{"formula": "IrSi", "sg": "P21/c", "case": "+2.4% biaxial strain in the (001) plane", "xc": "r2SCAN", "distance from iridium to the furthest atom in its first coordination sphere [Å]": 2.793, "relative change in the (001) interplanar spacing [%]": -2.541}
{"formula": "intermetallic ZrMnIr", "sg": "Imma", "case": "(001) biaxial strain, ε = -0.75%", "xc": "PBEsol", "distance from iridium to the furthest atom in its first coordination sphere [Å]": 3.033, "relative change in the (001) interplanar spacing [%]": 0.666}